DFT results

Compound, Space group, Theory, Remark, Electrons' part of the Pockels coefficient (r33) [pm/V], Electrons' part of the Pockels coefficient (r22) [pm/V], Electrons' part of the Pockels coefficient (r51) [pm/V], Electrons' part of the Pockels coefficient (r13) [pm/V]
As2 Mg2 Zn1, P3m1, r²SCAN, signs depend on the cell's orientation, -0.92, -0.38, -0.09, -0.09